| crystal | system | functional | remark | core-level Ga 2p binding-energy shift (relative to its element's mean in the defect-free film) [eV] |
|---|---|---|---|---|
| low-density a-InGaZnO₄ (ρ = 5.24 g/cm³) | Ga atom (with a share of the trapped electrons; neighbours O at 1.81 and 1.94 Å; H at 1.82 Å; nearest metal In at 2.61 Å; 1.72 Å from the defect) at an O vacancy holding one H (charge -1; as H on metal; the missing O was bonded to 2 Ga and 1 Zn; nearest metals Ga at 1.7 Å, Ga at 1.8 Å, Zn at 3.1 Å, Zn at 3.3 Å and In at 3.4 Å) | r2SCAN ΔSCF | not checked against measurements; a learned potential made the glass; metals trap two of the electrons, and in HSE06 such forms are almost never as stable as charge +1; without the cell's charged background, about 0.2 eV higher per unit of positive charge | -0.03 |